[r²SCAN+rVV10] Ru2OBr8 (C2/m, No. 12): calculated band-gap energy = 0.46 eV
[DFT-HSE06] C10H10N2O4 (P-1, No. 2): calculated band-gap energy = 3.94 eV
[DFT-r2SCAN] intermetallic Mg3In6Ga2 (I4/mmm, No. 139): calculated band-gap energy = 0.00 eV
[DFT-HSE06] potassium scandium protactinium telluride (K3Sc2PaTe6) (C2/m, No. 12): calculated band-gap energy = 0.00 eV
[r²SCAN+U] Cs3K3CoF8 (C2/m): calculated band-gap energy = 3.30 eV
[DFT-HSE06] lithium lead thorium sulfide (Li2PbThS4) (P2/m, No. 10): calculated band-gap energy = 2.15 eV
[DFT-HSE06] Mn6(P3O10)(P2O7)2 (P21/m, No. 11): calculated band-gap energy = 0.00 eV
[DFT-HSE06] MgMnP (P4/nmm): calculated band-gap energy = 0.00 eV
[DFT-r2SCAN] Ca3Ga9Ge2 (Immm): calculated band-gap energy = 0.00 eV
[DFT-r2SCAN] CaMg(TeO3)2 (C2/c, No. 15): calculated band-gap energy = 3.54 eV
[DFT-HSE06] Ag2ZnSnS4 (I-42m): calculated band-gap energy = 1.35 eV
[DFT-r2SCAN] intermetallic Ba5CaAu4 (C2/m, No. 12): calculated band-gap energy = 0.00 eV